First-principles data

With r²SCAN, we obtain for the (210) surface of Sc2In3 (P4/m) a surface energy of 1.0 J/m2.
With DD-r²SCANH with spin-orbit coupling, we obtain for beta-yttrium disilicate an excess of the least direct gap over the band gap by DD-r2SCANH of 0.00 eV.